Formula  Space group  Functional  Remark  Heat of formation [eV atom⁻¹]
GaInN2  P4/mmm, tetragonal  DFT-r2SCAN  -  0.1
V2CaSr2O7  I4/mmm, tetragonal  PBE+U  -  -3.0
PbHgSSe  R3m  DFT-r2SCAN  doubtful: it includes the strain energy of another functional's geometry  -0.3
Sn2GePb  P3m1  SevenNet-0 (machine-learned potential)  -  0.1
InAlGa2As2P2  Pm  PBE+D3(BJ)+SOC  doubtful: it includes the strain energy of another functional's geometry  -0.3
IrPtCu6  P-6m2  DFT-PBEsol  -  0.0
CoRuNi2Ge4  Pm  DFT-PBEsol  -  -0.3
Sn2CuAuNi4  R-3m, rhombohedral  DFT-PBE  -  -0.1
SnCdSeTe  P-6m2, hexagonal  rev-vdW-DF2  -  -0.1
HoNi10Si2  P4/nmm  DFT-PBE  -  -0.4
AlNa3GeSe  Ima2, orthorhombic  SevenNet-0+D3(BJ) (machine-learned potential)  -  -0.5
PtCoNiSi6  I4mm  MACE-MPA-0 (machine-learned potential)  -  -0.4